Relaxed structures from a DFT study of NO adsorbed on Rh(100)

They can include metastable forms and reference structures, such as a clean host or a free molecule. Learned potentials proposed many of the starting structures, and made any amorphous part.

A slab (NORh80), relaxed in rev-vdW-DF2 with the first 48 atoms held:
82
Lattice="10.7803 0 0 0 10.7803 0 0 0 25" pbc="T T F"
Rh 0 0 6
Rh 2.695 0 6
Rh 5.39 0 6
Rh 8.085 0 6
Rh 0 2.695 6
Rh 2.695 2.695 6
Rh 5.39 2.695 6
Rh 8.085 2.695 6
Rh 0 5.39 6
Rh 2.695 5.39 6
Rh 5.39 5.39 6
Rh 8.085 5.39 6
Rh 0 8.085 6
Rh 2.695 8.085 6
Rh 5.39 8.085 6
Rh 8.085 8.085 6
Rh 1.347 1.347 7.906
Rh 4.043 1.347 7.906
Rh 6.738 1.347 7.906
Rh 9.433 1.347 7.906
Rh 1.347 4.043 7.906
Rh 4.043 4.043 7.906
Rh 6.738 4.043 7.906
Rh 9.433 4.043 7.906
Rh 1.347 6.738 7.906
Rh 4.043 6.738 7.906
Rh 6.738 6.738 7.906
Rh 9.433 6.738 7.906
Rh 1.347 9.433 7.906
Rh 4.043 9.433 7.906
Rh 6.738 9.433 7.906
Rh 9.433 9.433 7.906
Rh 0 0 9.811
Rh 2.695 0 9.811
Rh 5.39 0 9.811
Rh 8.085 0 9.811
Rh 0 2.695 9.811
Rh 2.695 2.695 9.811
Rh 5.39 2.695 9.811
Rh 8.085 2.695 9.811
Rh 0 5.39 9.811
Rh 2.695 5.39 9.811
Rh 5.39 5.39 9.811
Rh 8.085 5.39 9.811
Rh 0 8.085 9.811
Rh 2.695 8.085 9.811
Rh 5.39 8.085 9.811
Rh 8.085 8.085 9.811
Rh 4.043 1.349 11.728
Rh 9.433 1.345 11.725
Rh 1.35 1.352 11.726
Rh 6.735 1.352 11.726
Rh 1.343 4.05 11.739
Rh 4.043 4.046 11.736
Rh 6.742 4.05 11.739
Rh 9.433 4.034 11.741
Rh 1.343 6.731 11.739
Rh 4.043 6.734 11.736
Rh 6.742 6.731 11.739
Rh 9.433 6.746 11.741
Rh 1.35 9.428 11.726
Rh 4.043 9.432 11.728
Rh 6.735 9.428 11.726
Rh 9.433 9.435 11.725
Rh 0.001 0 13.549
Rh 8.084 0 13.549
Rh 2.692 0 13.551
Rh 5.393 0 13.551
Rh 0.009 2.667 13.551
Rh 2.697 2.694 13.553
Rh 5.388 2.694 13.553
Rh 8.076 2.667 13.551
Rh 2.697 5.39 13.56
Rh 5.388 5.39 13.56
Rh 0.009 8.113 13.551
Rh 2.697 8.086 13.553
Rh 5.388 8.086 13.553
Rh 8.076 8.113 13.551
Rh 0.018 5.39 13.681
Rh 8.067 5.39 13.681
N 9.432 5.385 15.054
O 9.432 5.38 16.245

A slab (NORh80), relaxed in rev-vdW-DF2 with the first 48 atoms held:
82
Lattice="10.7803 0 0 0 10.7803 0 0 0 25" pbc="T T F"
Rh 0 0 6
Rh 2.695 0 6
Rh 5.39 0 6
Rh 8.085 0 6
Rh 0 2.695 6
Rh 2.695 2.695 6
Rh 5.39 2.695 6
Rh 8.085 2.695 6
Rh 0 5.39 6
Rh 2.695 5.39 6
Rh 5.39 5.39 6
Rh 8.085 5.39 6
Rh 0 8.085 6
Rh 2.695 8.085 6
Rh 5.39 8.085 6
Rh 8.085 8.085 6
Rh 1.347 1.347 7.906
Rh 4.043 1.347 7.906
Rh 6.738 1.347 7.906
Rh 9.433 1.347 7.906
Rh 1.347 4.043 7.906
Rh 4.043 4.043 7.906
Rh 6.738 4.043 7.906
Rh 9.433 4.043 7.906
Rh 1.347 6.738 7.906
Rh 4.043 6.738 7.906
Rh 6.738 6.738 7.906
Rh 9.433 6.738 7.906
Rh 1.347 9.433 7.906
Rh 4.043 9.433 7.906
Rh 6.738 9.433 7.906
Rh 9.433 9.433 7.906
Rh 0 0 9.811
Rh 2.695 0 9.811
Rh 5.39 0 9.811
Rh 8.085 0 9.811
Rh 0 2.695 9.811
Rh 2.695 2.695 9.811
Rh 5.39 2.695 9.811
Rh 8.085 2.695 9.811
Rh 0 5.39 9.811
Rh 2.695 5.39 9.811
Rh 5.39 5.39 9.811
Rh 8.085 5.39 9.811
Rh 0 8.085 9.811
Rh 2.695 8.085 9.811
Rh 5.39 8.085 9.811
Rh 8.085 8.085 9.811
Rh 9.433 1.345 11.733
Rh 1.343 1.354 11.729
Rh 4.043 1.351 11.73
Rh 6.742 1.354 11.729
Rh 1.347 4.034 11.729
Rh 4.043 4.039 11.734
Rh 6.738 4.034 11.729
Rh 9.433 4.05 11.735
Rh 1.334 6.723 11.743
Rh 4.043 6.737 11.729
Rh 6.751 6.723 11.744
Rh 9.433 6.752 11.73
Rh 1.351 9.435 11.721
Rh 4.043 9.433 11.723
Rh 6.734 9.435 11.721
Rh 9.433 9.444 11.725
Rh 2.705 5.392 13.55
Rh 5.38 5.392 13.55
Rh 0.004 8.111 13.548
Rh 8.081 8.111 13.548
Rh 2.693 0 13.551
Rh 5.392 0 13.551
Rh 2.693 2.689 13.552
Rh 5.392 2.689 13.552
Rh 0.048 5.443 13.61
Rh 8.038 5.442 13.61
Rh 2.695 8.09 13.551
Rh 5.39 8.09 13.551
Rh 0.006 10.777 13.55
Rh 8.079 10.777 13.551
Rh 0.032 2.702 13.685
Rh 8.054 2.703 13.685
N 9.433 3.376 14.875
O 9.433 4.682 15.083

A slab (NORh80), relaxed in rev-vdW-DF2 with the first 48 atoms held:
82
Lattice="10.7803 0 0 0 10.7803 0 0 0 25" pbc="T T F"
Rh 0 0 6
Rh 2.695 0 6
Rh 5.39 0 6
Rh 8.085 0 6
Rh 0 2.695 6
Rh 2.695 2.695 6
Rh 5.39 2.695 6
Rh 8.085 2.695 6
Rh 0 5.39 6
Rh 2.695 5.39 6
Rh 5.39 5.39 6
Rh 8.085 5.39 6
Rh 0 8.085 6
Rh 2.695 8.085 6
Rh 5.39 8.085 6
Rh 8.085 8.085 6
Rh 1.347 1.347 7.906
Rh 4.043 1.347 7.906
Rh 6.738 1.347 7.906
Rh 9.433 1.347 7.906
Rh 1.347 4.043 7.906
Rh 4.043 4.043 7.906
Rh 6.738 4.043 7.906
Rh 9.433 4.043 7.906
Rh 1.347 6.738 7.906
Rh 4.043 6.738 7.906
Rh 6.738 6.738 7.906
Rh 9.433 6.738 7.906
Rh 1.347 9.433 7.906
Rh 4.043 9.433 7.906
Rh 6.738 9.433 7.906
Rh 9.433 9.433 7.906
Rh 0 0 9.811
Rh 2.695 0 9.811
Rh 5.39 0 9.811
Rh 8.085 0 9.811
Rh 0 2.695 9.811
Rh 2.695 2.695 9.811
Rh 5.39 2.695 9.811
Rh 8.085 2.695 9.811
Rh 0 5.39 9.811
Rh 2.695 5.39 9.811
Rh 5.39 5.39 9.811
Rh 8.085 5.39 9.811
Rh 0 8.085 9.811
Rh 2.695 8.085 9.811
Rh 5.39 8.085 9.811
Rh 8.085 8.085 9.811
Rh 1.352 1.344 11.736
Rh 6.733 1.344 11.736
Rh 9.433 1.346 11.736
Rh 4.043 1.356 11.726
Rh 1.349 4.043 11.736
Rh 4.042 4.043 11.739
Rh 6.736 4.043 11.736
Rh 9.433 4.043 11.73
Rh 1.352 6.743 11.737
Rh 4.043 6.73 11.725
Rh 6.733 6.742 11.737
Rh 9.433 6.74 11.736
Rh 1.339 9.433 11.725
Rh 4.042 9.433 11.696
Rh 6.746 9.433 11.725
Rh 9.433 9.433 11.739
Rh 0.002 0.001 13.555
Rh 8.083 0.001 13.555
Rh 0.002 2.694 13.556
Rh 2.694 2.694 13.555
Rh 5.39 2.694 13.555
Rh 8.083 2.694 13.556
Rh 0.001 5.393 13.556
Rh 2.694 5.393 13.555
Rh 5.39 5.393 13.555
Rh 8.083 5.393 13.556
Rh 0.002 8.086 13.555
Rh 2.707 8.098 13.601
Rh 5.378 8.098 13.602
Rh 8.083 8.085 13.555
Rh 2.707 10.769 13.601
Rh 5.377 10.769 13.602
N 4.044 9.434 14.707
O 4.045 9.434 15.929

A slab (NORh80), relaxed in rev-vdW-DF2 with the first 48 atoms held:
82
Lattice="10.7803 0 0 0 10.7803 0 0 0 25" pbc="T T F"
Rh 0 0 6
Rh 2.695 0 6
Rh 5.39 0 6
Rh 8.085 0 6
Rh 0 2.695 6
Rh 2.695 2.695 6
Rh 5.39 2.695 6
Rh 8.085 2.695 6
Rh 0 5.39 6
Rh 2.695 5.39 6
Rh 5.39 5.39 6
Rh 8.085 5.39 6
Rh 0 8.085 6
Rh 2.695 8.085 6
Rh 5.39 8.085 6
Rh 8.085 8.085 6
Rh 1.347 1.347 7.906
Rh 4.043 1.347 7.906
Rh 6.738 1.347 7.906
Rh 9.433 1.347 7.906
Rh 1.347 4.043 7.906
Rh 4.043 4.043 7.906
Rh 6.738 4.043 7.906
Rh 9.433 4.043 7.906
Rh 1.347 6.738 7.906
Rh 4.043 6.738 7.906
Rh 6.738 6.738 7.906
Rh 9.433 6.738 7.906
Rh 1.347 9.433 7.906
Rh 4.043 9.433 7.906
Rh 6.738 9.433 7.906
Rh 9.433 9.433 7.906
Rh 0 0 9.811
Rh 2.695 0 9.811
Rh 5.39 0 9.811
Rh 8.085 0 9.811
Rh 0 2.695 9.811
Rh 2.695 2.695 9.811
Rh 5.39 2.695 9.811
Rh 8.085 2.695 9.811
Rh 0 5.39 9.811
Rh 2.695 5.39 9.811
Rh 5.39 5.39 9.811
Rh 8.085 5.39 9.811
Rh 0 8.085 9.811
Rh 2.695 8.085 9.811
Rh 5.39 8.085 9.811
Rh 8.085 8.085 9.811
Rh 1.341 1.358 11.74
Rh 4.043 1.351 11.734
Rh 6.744 1.358 11.74
Rh 1.347 4.039 11.729
Rh 4.043 4.04 11.731
Rh 6.738 4.039 11.729
Rh 9.433 4.043 11.738
Rh 1.351 6.731 11.724
Rh 4.043 6.737 11.726
Rh 6.734 6.731 11.724
Rh 9.433 6.728 11.725
Rh 1.345 9.438 11.73
Rh 4.043 9.432 11.727
Rh 6.741 9.438 11.73
Rh 9.433 9.421 11.728
Rh 9.433 1.331 11.75
Rh 5.38 -0.001 13.553
Rh 2.697 2.699 13.559
Rh 5.388 2.699 13.559
Rh 0.007 5.399 13.554
Rh 2.696 5.389 13.554
Rh 5.39 5.389 13.554
Rh 8.078 5.4 13.554
Rh 0.003 8.067 13.551
Rh 2.694 8.082 13.552
Rh 5.391 8.082 13.552
Rh 8.083 8.066 13.551
Rh 0.034 10.716 13.568
Rh 8.052 10.716 13.569
Rh 2.706 10.779 13.553
Rh 0.026 2.682 13.683
Rh 8.059 2.683 13.682
N 9.432 2.163 14.938
O 9.428 1.153 15.633

A slab (NORh80), relaxed in rev-vdW-DF2 with the first 48 atoms held:
82
Lattice="10.7803 0 0 0 10.7803 0 0 0 25" pbc="T T F"
Rh 0 0 6
Rh 2.695 0 6
Rh 5.39 0 6
Rh 8.085 0 6
Rh 0 2.695 6
Rh 2.695 2.695 6
Rh 5.39 2.695 6
Rh 8.085 2.695 6
Rh 0 5.39 6
Rh 2.695 5.39 6
Rh 5.39 5.39 6
Rh 8.085 5.39 6
Rh 0 8.085 6
Rh 2.695 8.085 6
Rh 5.39 8.085 6
Rh 8.085 8.085 6
Rh 1.347 1.347 7.906
Rh 4.043 1.347 7.906
Rh 6.738 1.347 7.906
Rh 9.433 1.347 7.906
Rh 1.347 4.043 7.906
Rh 4.043 4.043 7.906
Rh 6.738 4.043 7.906
Rh 9.433 4.043 7.906
Rh 1.347 6.738 7.906
Rh 4.043 6.738 7.906
Rh 6.738 6.738 7.906
Rh 9.433 6.738 7.906
Rh 1.347 9.433 7.906
Rh 4.043 9.433 7.906
Rh 6.738 9.433 7.906
Rh 9.433 9.433 7.906
Rh 0 0 9.811
Rh 2.695 0 9.811
Rh 5.39 0 9.811
Rh 8.085 0 9.811
Rh 0 2.695 9.811
Rh 2.695 2.695 9.811
Rh 5.39 2.695 9.811
Rh 8.085 2.695 9.811
Rh 0 5.39 9.811
Rh 2.695 5.39 9.811
Rh 5.39 5.39 9.811
Rh 8.085 5.39 9.811
Rh 0 8.085 9.811
Rh 2.695 8.085 9.811
Rh 5.39 8.085 9.811
Rh 8.085 8.085 9.811
Rh 4.036 1.349 11.726
Rh 6.744 1.349 11.726
Rh 1.349 4.036 11.726
Rh 4.043 4.043 11.727
Rh 6.737 4.043 11.727
Rh 9.432 4.036 11.726
Rh 1.349 6.745 11.726
Rh 4.043 6.737 11.727
Rh 6.737 6.737 11.727
Rh 9.432 6.745 11.726
Rh 4.036 9.432 11.726
Rh 6.745 9.432 11.726
Rh 1.335 1.335 11.755
Rh 9.445 1.335 11.755
Rh 1.335 9.446 11.756
Rh 9.446 9.446 11.756
Rh 5.39 0 13.544
Rh 0 5.39 13.544
Rh 2.734 0 13.553
Rh 8.046 0 13.553
Rh 0 2.734 13.553
Rh 2.701 2.701 13.554
Rh 5.39 2.693 13.551
Rh 8.079 2.701 13.554
Rh 2.693 5.39 13.551
Rh 5.39 5.39 13.553
Rh 8.087 5.39 13.551
Rh 0 8.046 13.553
Rh 2.701 8.079 13.554
Rh 5.39 8.087 13.551
Rh 8.079 8.079 13.554
Rh 0 0 13.817
N 0.001 0.007 15.576
O 0.001 0.012 16.738
